First-principles data

[r2SCAN+SOC] NbRhCuIn (F-43m, no. 216), vanadium-on-niobium substitution, substituted fraction x = 1/8: substitution energy = 0.58 eV
[r²SCAN] K5AuCl4 (C2/m, no. 12), (010) surface plane, 8.9 Å thick film: surface energy = 0.28 J/m2
[LDA] MgZn3SeTe3 (Pmm2, no. 25), neutral Zn_{Mg} center, calculated in a cell of 32 atoms: theoretical widest gap near the Fermi level = 1.000 eV, theoretical gap between filled and empty levels = 1.000 eV
[GAM] YbHg2 (P6/mmm, no. 191), (10-11) surface plane, 10.6 Å thick film (remark: doubtful): density of states within about 0.2 eV of the Fermi level = 0.735 states/eV per atom
[r²SCAN] Ba5SnGe2 (Fmmm, no. 69), Cu_{Ge} center, substituted fraction x = 1/8 (remark: doubtful: two programs disagree under PBEsol): net spin moment of the cell = 1.177 μB
[r²SCAN] Cd4Hg6Se4TeS5 (Pm, no. 6): formation energy = -0.40 eV/atom
[HSE] VIr5 (Cmmm, no. 65), (100) surface plane, 3.8 Å thick film (remark: doubtful: it includes the strain energy of another functional's geometry): surface energy = 3.45 J/m2
[GGA-PBEsol] SrAuP, thin (100)-oriented layer, with a thickness of about 8 Å, orientation given in the ordered crystal's own axes: theoretical band gap = 0.00 eV
[GGA-PBEsol] Y2Se3 (C2/c, no. 15), (010) surface plane, 6.0 Å thick film: ionization energy = 5.16 eV
[r²SCAN] IrRh2CoAl4 (R-3m, no. 166): density of states within about 0.2 eV of the Fermi level = 0.361 states/eV per atom
[HSE12s] SnGe2STe2 (P3m1), neutral Te-on-S antisite, 24-atom cell: theoretical widest gap near the Fermi level = 0.652 eV, theoretical gap between filled and empty levels = 0.652 eV
[GAM] Hf2Ti2Al3 (Cmmm, no. 65), Zr_{Hf} center, substituted fraction x = 1/8 (remark: doubtful: it includes the strain energy of another functional's geometry): substitution energy = -0.04 eV
[r²SCAN] RuPt2CuAl2 (P-4m2, no. 115), neutral v_{Cu} center, calculated in a cell of 24 atoms: mean outward shift of the defect site's first shell of neighbours = -0.022 Å, largest shift of a host atom = 0.111 Å
[GGA-PBEsol] SrCa2Zn2 (P4/mbm, no. 127), Cd_{Ca} center, x_Cd = 6.25%: density of states within about 0.4 eV of the Fermi level = 0.770 states/eV per atom
[r²SCAN] Ba5InGa2 (I4/mcm, no. 140): density of states within about 0.4 eV of the Fermi level = 1.022 states/eV per atom
[PET-OMat-S (machine-learned potential)] Ni3Cu2Al5 (Cmmm, no. 65): formation energy = -0.48 eV/atom
[r2SCAN+D3(BJ)] NbV2Sn2S10 (P-3m1), Bi substituting for Sn, 1 in 6: density of states within about 0.4 eV of the Fermi level = 0.448 states/eV per atom, spin polarisation near the Fermi level = 61.23 %, largest spin moment on one atom = 1.339 μB
[HSE] BaTiNiAs2, (100) film, about 12 Å thick, with Ta for the outermost Ti (remark: doubtful): work function = 3.26 eV
[optPBE-vdW] ZrSn2SSe5 (Cm, no. 8), N_{S} center, x_N = 25%: theoretical widest gap near the Fermi level = 0.264 eV, theoretical gap between filled and empty levels = 0.000 eV
[GGA-PBEsol] Ta2Mo2CN3 (P3m1, no. 156), neutral Ta_{Mo} center (next to 3 C and 3 N), calculated in a cell of 32 atoms: density of states within about 0.4 eV of the Fermi level = 0.314 states/eV per atom
[r2SCAN+SOC] CuBSSe (Cc), (010) surface, 7.2 Å film (remark: doubtful: it includes the strain energy of another functional's geometry): surface energy = 0.37 J/m2
[HSE] V6MnRu (Amm2, no. 38), neutral vanadium on the manganese site, 32-atom supercell, referenced to the pure elements (remark: doubtful: it includes the strain energy of another functional's geometry): formation energy = -1.25 eV
[r²SCAN] rocksalt ZrN (Fm-3m, no. 225), Cr_{Zr} center, x_Cr = 12.5%: lattice constant a = 4.543 Å, mean distance from the doped site to its 6 nearest neighbours = 2.188 Å, change in volume per atom = -2.817 %
[HISS] Ta3Ru4Al (P4/mmm, no. 123): density of states within about 0.4 eV of the Fermi level = 0.330 states/eV per atom